{"compound": "InAl3As3Sb", "space_group": "Amm2", "system": "neutral Al vacancy (next to 2 As and 2 Sb), 32-atom cell, from the pure elements", "method": "r2SCAN", "formation energy E_f [eV]": 3.37}